{"formula": "PbGe2Si5", "sg": "No. 25", "xc": "LDA", "remark": "doubtful: it includes the strain energy of another functional's geometry", "formation energy [eV/atom]": 0.2}
{"formula": "zinc-blende IrN", "xc": "rMS-RPBEl", "R at 589 nm [%]": 68.82, "refractive index at a wavelength of 589 nm": 2.708, "k (589 nm)": 4.581, "refractive index at a wavelength of 193 nm": 1.085, "k (193 nm)": 1.292}
{"formula": "CdB2O4", "sg": "No. 87", "xc": "LDA", "cell volume per atom [Å³/atom]": 9}
{"formula": "Cd2GeSe4", "sg": "I-42m", "xc": "r2SCAN", "single-crystal elastic constant C13 [GPa]": 27.14, "single-crystal elastic constant C33 [GPa]": 39.24, "single-crystal elastic constant C44 [GPa]": 21.14, "ν_VRH": 0.307, "polycrystalline longitudinal sound velocity [km/s]": 3.081, "shear sound speed (polycrystalline) [km/s]": 1.625}
{"formula": "In3N2Sb", "sg": "No. 157", "case": "[0001] axis strained uniaxially by +1%", "xc": "vdW-DF-C09", "DOS near E_F (about ±0.4 eV) [states/eV per atom]": 0.222}
{"formula": "Hf4SnS7Se3", "sg": "No. 156", "case": "[11-20] axis strained uniaxially by +1.6%", "xc": "PET-OMat-S+D3(BJ) (machine-learned potential)", "cell volume per atom [Å³/atom]": 23}
{"formula": "Zn2Hg2SSe3", "sg": "No. 160", "xc": "Stillinger-Weber (force field)", "lowest Γ-point phonon frequency excluding acoustic modes (imaginary reported as negative) [cm⁻¹]": 37.36}
{"formula": "LaMnNP", "sg": "No. 129", "case": "+3% isotropic strain within the (001) plane", "xc": "N12-SX", "net spin moment [Bohr magnetons per atom]": 0.4}
{"formula": "Zr2RhCo", "sg": "No. 166", "xc": "r2SCAN", "theoretical density [g/cc]": 8.314, "mean distance to the closest neighbouring atom [Å]": 2.814, "unit-cell parameter a [Å]": 4.597, "unit-cell edge length c [Å]": 11.27, "mean distance d_avg of the 8 nearest atoms from the Rh site [Å]": 2.816}
{"formula": "WCoNiCu", "sg": "No. 47", "xc": "SevenNet-0 (machine-learned potential)", "remark": "doubtful: it relaxed to a cell whose proportions differ from the given one's by over 8%", "B_0 [GPa]": 244}
{"formula": "C7H5NS5", "sg": "No. 2", "case": "[100] axis strained uniaxially by -1.5%", "xc": "rVV10", "remark": "doubtful", "directionally averaged hole effective mass (harmonic mean) [m₀]": 1.622}
{"formula": "LaYRe2CSi2", "sg": "No. 8", "xc": "HSE06", "DOS near E_F (about ±0.2 eV) [states/eV per atom]": 0.418}